[HSE06 (partly with r2SCAN force constants) + T-matrix and Boltzmann transport] 4H-carborundum (P6_3mc, no. 186), Be at the Si position (Be_Si), 4H polytype, hexagonal (h) Si site, charge -2, no free-carrier scattering, 1e20 defects/cm³ (remark: the same calculation in r2SCAN missed its lab check on dopants that give free carriers; the defect's scattering is probably a little low; the change in the bonds probably reaches beyond the atoms calculated): mean phonon scattering rate at 2 THz due solely to defect-induced IFC changes = 0.028 ns⁻¹, mean phonon scattering rate at 3 THz due solely to defect-induced IFC changes = 0.15 ns⁻¹, mean phonon scattering rate at 4 THz due solely to defect-induced IFC changes = 0.54 ns⁻¹, mean phonon scattering rate at 6 THz due solely to defect-induced IFC changes = 4.6 ns⁻¹, mean phonon scattering rate at 8 THz due solely to defect-induced IFC changes = 51 ns⁻¹, mean phonon scattering rate at 12 THz due solely to defect-induced IFC changes = 88 ns⁻¹
[PBEsol (partly with r2SCAN force constants) + T-matrix and Boltzmann transport] wurtzite aluminium nitride (P6_3mc, no. 186), H at the N position (H_N), charge -1, 1 unpaired electron, H relaxed off the site, like an interstitial beside a vacancy, no free-carrier scattering, 1e20 defects/cm³ (remark: the same calculation in r2SCAN missed its lab check on dopants that give free carriers; the defect's scattering is probably a little low; leaves out scattering by the defect's spin or reorientation; the change in the bonds probably reaches beyond the atoms calculated; from a small supercell, whose images affect the defect strongly): mean phonon scattering rate at 2 THz due solely to defect-induced IFC changes = 8.0 ns⁻¹, mean phonon scattering rate at 3 THz due solely to defect-induced IFC changes = 150 ns⁻¹, mean phonon scattering rate at 4 THz due solely to defect-induced IFC changes = 190 ns⁻¹, mean phonon scattering rate at 6 THz due solely to defect-induced IFC changes = 150 ns⁻¹, mean phonon scattering rate at 8 THz due solely to defect-induced IFC changes = 120 ns⁻¹, mean phonon scattering rate at 12 THz due solely to defect-induced IFC changes = 150 ns⁻¹
[HSE06 (partly with r2SCAN force constants) + T-matrix and Boltzmann transport] B3 aluminum monophosphide, F at the P position (F_P), charge +2, F relaxed off the site, no free-carrier scattering, 1e20 defects/cm³ (remark: the same calculation in r2SCAN missed its lab check on dopants that give free carriers; the defect's scattering is probably a little low): mean phonon scattering rate at 1 THz due solely to defect-induced IFC changes = 0.41 ns⁻¹, mean phonon scattering rate at 1.5 THz due solely to defect-induced IFC changes = 2.6 ns⁻¹, mean phonon scattering rate at 2 THz due solely to defect-induced IFC changes = 11 ns⁻¹, mean phonon scattering rate at 3 THz due solely to defect-induced IFC changes = 140 ns⁻¹, mean phonon scattering rate at 4 THz due solely to defect-induced IFC changes = 130 ns⁻¹, mean phonon scattering rate at 6 THz due solely to defect-induced IFC changes = 130 ns⁻¹
[PBEsol (partly with r2SCAN force constants) + T-matrix and Boltzmann transport] α-aluminum(III) oxide (R-3c, no. 167), Pd at the Al position (Pd_Al), charge +1, no free-carrier scattering, 1e20 defects/cm³ (remark: the same calculation in r2SCAN missed its lab check on dopants that give free carriers; the defect's scattering is probably a little low): mean phonon scattering rate at 2 THz due solely to defect-induced IFC changes = 0.22 ns⁻¹, mean phonon scattering rate at 3 THz due solely to defect-induced IFC changes = 1.2 ns⁻¹, mean phonon scattering rate at 4 THz due solely to defect-induced IFC changes = 3.7 ns⁻¹, mean phonon scattering rate at 6 THz due solely to defect-induced IFC changes = 19 ns⁻¹, mean phonon scattering rate at 8 THz due solely to defect-induced IFC changes = 34 ns⁻¹, mean phonon scattering rate at 12 THz due solely to defect-induced IFC changes = 85 ns⁻¹